Q: What does r2SCAN give for Nb3AlC2 in P63/mmc?
A: The relative change in cell parameter a (%) for a relative volume change of 1% is 0.32 and the linear strain along c (%) per 1% increase in volume is 0.36.

Q: What does r2SCAN give for Hf6O in R-3?
A: The relative change in cell parameter a (%) for a relative volume change of 1% is 0.34 and the linear strain along c (%) per 1% increase in volume is 0.32.

Task: estimate the r2SCAN result for tr3-calcium disilicide.
Answer: relative change in cell parameter a (%) for a relative volume change of 1% 0.32 and linear strain along c (%) per 1% increase in volume 0.36

Task: estimate the r2SCAN result for strontium pernitride (SrN2) in I4/mmm, #139.
Answer: relative change in cell parameter a (%) for a relative volume change of 1% 0.39 and linear strain along c (%) per 1% increase in volume 0.21

Q: What does r2SCAN+rVV10 give for Zn(NH3)CO3 in Pna21?
A: The relative change in cell parameter a (%) for a relative volume change of 1% is 0.35, the Δb/b (%) per 1% ΔV/V is -0.07 and the linear strain along c (%) per 1% increase in volume is 0.73.

Task: estimate the r2SCAN result for ordered Zr0.5Ti0.5N in P4/mmm, #123.
Answer: relative change in cell parameter a (%) for a relative volume change of 1% 0.33 and linear strain along c (%) per 1% increase in volume 0.34

Task: estimate the r2SCAN+U result for Fe2(SeO3)3 in P63/m.
Answer: relative change in cell parameter a (%) for a relative volume change of 1% 0.42 and linear strain along c (%) per 1% increase in volume 0.15

Task: estimate the r2SCAN result for YbNiSi2 in Cmcm.
Answer: relative change in cell parameter a (%) for a relative volume change of 1% 0.44, Δb/b (%) per 1% ΔV/V 0.29 and linear strain along c (%) per 1% increase in volume 0.27

Task: estimate the r2SCAN result for 6H-SrIrO3 in C2/c, #15 (remark: In frozen waves, with the same functional and other k-points, the mode nearest to the one at 12 cm⁻¹ lies at 46, so that frequency is doubtful).
Answer: relative change in cell parameter a (%) for a relative volume change of 1% 0.46, Δb/b (%) per 1% ΔV/V 0.13 and linear strain along c (%) per 1% increase in volume 0.40

Q: What does r2SCAN give for V2Cu3Sb4 in P63/mmc?
A: The relative change in cell parameter a (%) for a relative volume change of 1% is 0.32 and the linear strain along c (%) per 1% increase in volume is 0.35.

Q: What does r2SCAN+rVV10 give for MgZnSe2 in P3m1?
A: The relative change in cell parameter a (%) for a relative volume change of 1% is 0.35 and the linear strain along c (%) per 1% increase in volume is 0.30.

Task: estimate the r2SCAN+rVV10 result for HfP2S6 in Fdd2, #43.
Answer: relative change in cell parameter a (%) for a relative volume change of 1% 0.62, Δb/b (%) per 1% ΔV/V 0.24 and linear strain along c (%) per 1% increase in volume 0.14